{"compound": "ZnIn6Sn", "space_group": "#12", "method": "DFT (r2SCAN)", "imaginary dielectric function ε_2 (interband only) at 3 eV": 4.5, "imaginary dielectric function ε_2 (interband only) at 5 eV": 1.0}
{"compound": "Ag6ZnSn", "space_group": "#2", "method": "DFT (r2SCAN)", "imaginary dielectric function ε_2 (interband only) at 0.5 eV": 92, "imaginary dielectric function ε_2 (interband only) at 0.75 eV": 73, "imaginary dielectric function ε_2 (interband only) at 1 eV": 48, "imaginary dielectric function ε_2 (interband only) at 1.25 eV": 38, "imaginary dielectric function ε_2 (interband only) at 1.5 eV": 24, "imaginary dielectric function ε_2 (interband only) at 2 eV": 12}